Ca5Mg4Y [P4/mmm], neutral v_Y, 40 atoms/cell by DFT-PBEsol -> near-Fermi-level density of states (DOS, window half-width ≈ 0.4 eV) 1.046 states/eV per atom